At the optB88-vdW//r2SCAN+rVV10 level, MoO2Cl2 adsorbed on a full inhibitor layer of pyrrole (bound by pyrrole → C4H4N* + ½ H2; 4.6 per nm²) on pristine Mo(110) (surface cell area 1.54 nm²) (remark: not checked against measurements; the adsorbed precursor is ionized, so this holds only at about one per cell) shows a molecular adsorption energy (negative if bound) of -0.87 eV.

According to rev-vdW-DF2//r2SCAN+rVV10, methoxytrimethylsilane adsorbed on amorphous Al₂O₃ with 7.2 OH per 100 Å² of surface (surface cell area 1.11 nm²) (remark: not checked against measurements; one patch of a glass that a learned potential made; the slab has a lower form) has a molecular adsorption energy (negative if bound) of -1.05 eV.

At the optB88-vdW//r2SCAN+rVV10 level, Mo(CO)6 adsorbed on a full inhibitor layer of butyl(dimethylamino)dimethylsilane (bound by SiMe2(nBu)(NMe2) + H* → SiC6H15* + C2H7N; 2.1 per nm²) on amorphous SiO2 with 4.1 OH per nm² (1.45 nm² cell) (remark: not checked against measurements; one patch of a glass that a learned potential made; the slab has a lower form) shows a molecular adsorption energy (negative if bound) of -0.61 eV.

At the rev-vdW-DF2//r2SCAN+rVV10 level, (1-ethyl-1,4-cyclohexadiene)(ethylbenzene)ruthenium adsorbed on a full inhibitor layer of butylphosphonic acid (bound by BuPO3H2 → PC4H10O3* + ½ H2; 5.7 per nm²) on pristine Ru(0001) (surface cell area 1.57 nm²) (remark: not checked against measurements; crowded by its periodic images; the reference layer relaxed to a lower form) shows a molecular adsorption energy (negative if bound) of -0.69 eV.

At the rev-vdW-DF2//r2SCAN+rVV10 level, trimethylaluminium adsorbed on a full inhibitor layer of acetic acid (bound by AcOH → C2H3O2* + ½ H2; 7.4 per nm²), less one molecule per cell, on pristine W(110) (surface cell area 1.48 nm²) (remark: not checked against measurements; a better pose may have been missed; the inhibitors move aside, over an unknown barrier) shows a molecular adsorption energy (negative if bound) of 0.00 eV.

At the rev-vdW-DF2//r2SCAN+rVV10 level, H2O adsorbed on a full inhibitor layer of acetylacetone (enol) (bound by Hacac + NH2* → C5H7O2* + NH3; 3.4 per nm²) on amorphous Si₃N₄ with 4.3 NH₂ and 4.3 NH per 100 Å² of surface (surface cell area 1.16 nm²) (remark: r2SCAN+rVV10 missed its lab check on layers' densities and losses; one patch of a glass that a learned potential made; the slab has a lower form) shows a molecular adsorption energy (negative if bound) of -0.35 eV.

According to rev-vdW-DF2//r2SCAN+rVV10, tricarbonyl(trimethylenemethane)ruthenium adsorbed on amorphous HfO₂ with 6.7 OH per 100 Å² of surface (surface cell area 1.19 nm²) (remark: not checked against measurements; one patch of a glass that a learned potential made) has a molecular adsorption energy (negative if bound) of -0.68 eV.

At the rev-vdW-DF2//r2SCAN+rVV10 level, MoCl5 adsorbed on a full inhibitor layer of trimethoxy(propyl)silane (bound by Si(nPr)(OMe)3 + H* → SiC5H13O2* + CH4O; 2.0 per nm²), less one molecule per cell, on amorphous TiO2 with 4.1 OH per nm² (1.46 nm² cell) (remark: not checked against measurements; one patch of a glass that a learned potential made) shows a molecular adsorption energy (negative if bound) of -1.32 eV.

At the rev-vdW-DF2//r2SCAN+rVV10 level, bis(ethylcyclopentadienyl)ruthenium adsorbed on a full inhibitor layer of trichloro(propyl)silane (bound by Si(nPr)Cl3 → SiC3H7Cl2* + Cl*; 2.0 per nm²), less one molecule per cell, on pristine Cu(111) (surface cell area 1.48 nm²) (remark: not checked against measurements) shows a molecular adsorption energy (negative if bound) of -1.07 eV.

At the optB88-vdW//r2SCAN+rVV10 level, (1-ethyl-1,4-cyclohexadiene)(ethylbenzene)ruthenium adsorbed on a full inhibitor layer of butanal (bound by butanal → C4H7O* + ½ H2; 5.6 per nm²) on bare TiN(100) surface (surface cell area 1.78 nm²) (remark: not checked against measurements; its electronic state is in doubt) shows a molecular adsorption energy (negative if bound) of -0.86 eV.